DFT results

tetragonal PbTiO3 [P4mm], on the lattice of BaTiO3; SevenNet-l3i5+D3(BJ) (machine-learned potential) (remark: without LO-TO splitting); highest zone-center phonon frequency 618 cm⁻¹ [measured: unstrained PbTiO3 (tetragonal, P4mm): highest zone-centre phonon = 794 cm⁻¹ (single crystal, A1(LO3) mode, Raman)]
trigonal ordered In0.5Ga0.5P [P3m1], +4.5% biaxial strain in the (0001) plane; vdW-DF; energy relative to the unstrained cell 37.00 meV/atom; mean in-plane stress, positive in tension 4.743 GPa
CaTi2SnO6 [Fm-3m]; DFT (PBEsol); formation energy -2.74 eV per atom
rhombohedral ordered GeSe0.5Te0.5 [R-3m]; DFT (LDA) (remark: doubtful: the gap is so narrow that the bands may be crossed or inverted); calculated band gap 0.14 eV
tetragonal MnTiBa2O6 [P4/mmm], on the lattice of Sr2TiMnO6; RPBE; net magnetic moment 0.30 μB per atom
hexagonal Al2CuNaO4 [P-6m2]; DFT (PBE) (remark: doubtful); density of states within about 0.2 eV of the Fermi level 0.071 states/eV per atom
trigonal ordered ZnS0.5Te0.5 [P3m1], -1.5% biaxial strain in the (11-20) plane; Stillinger-Weber (force field) (remark: without LO-TO splitting); highest zone-center phonon frequency 426 cm⁻¹
MgZnGe2O6 [R3], +2% biaxial strain in the (0001) plane; DFT (PBEsol); calculated smallest direct gap 2.762 eV
B1 tantalum carbide, -2.4% biaxial strain in the (001) plane; DFT (PBE) (remark: doubtful); energy relative to the unstrained cell 33.84 meV/atom
rhombohedral cadmium tin nitride (CdSnN2) [R3m]; MACE-MPA-0 (machine-learned potential); shear modulus (Hill average) 37.48 GPa; Young's modulus (Hill average) 102.0 GPa; elastic constant C11 180.2 GPa; elastic constant C12 97.33 GPa; elastic constant C13 82.27 GPa; elastic constant C33 211.2 GPa
YPdAlO4 [I4mm]; MACE-MPA-0 (machine-learned potential); formation energy -2.09 eV per atom
monoclinic ordered Ga0.2Al0.8Sb [Cm], -1.2% biaxial strain in the (100) plane; PET-OMat-S (machine-learned potential); energy relative to the unstrained cell 2.873 meV/atom; mean in-plane stress, positive in tension -1.255 GPa